r²SCAN run on YAg₂P₂ [#139] finished: formation energy per atom = -0.50 eV per atom
PET-OMAD-S (machine-learned potential) run on alpha-magnesium metal (remark: without LO-TO splitting) finished: highest-frequency Γ mode without LO–TO splitting = 251 1/cm; vs measured: highest zone-centre phonon = 7.23 THz (hcp, 290 K, Γ3+ mode, from force-constant fit to measured phonon data)
r²SCAN+D4 run on Au5HCl4 [I4/mmm], at 3 GPa finished: computed lowest direct band-gap energy E_dir = 0.305 eV
PET-OMat-S (machine-learned potential) run on InGa₂Al₂Sb₅ [#160] finished: V/N = 31.4 Å³ per atom
r²SCAN+SOC run on SnSTe [#187] finished: density of states within about 0.4 eV of the Fermi energy = 0.586 states/eV per atom
PBEsol run on LaZrAl₈ [#12] finished: V/N = 19.4 Å³ per atom
LDA run on Sn₂OF₂ [#12], -0.5% biaxial strain in the (001) plane finished: electron band mass = 0.76 m_0
optB88-vdW run on cadmium(II) chloride (CdCl₂) [#166], +1.5% shear strain between [1-100] and [0001] (remark: without LO-TO splitting) finished: highest-frequency Γ mode without LO–TO splitting = 225 1/cm